DFT results

HfPd2Ag (P4/mmm)
functional: rev-vdW-DF2
density of states within about 0.4 eV of the Fermi level: 0.362 states/eV per atom

CaCuAs (P63/mmc), Ge substituting for As, 1 in 8
functional: PET-OMat-S (machine-learned potential)
substitution energy: 1.13 eV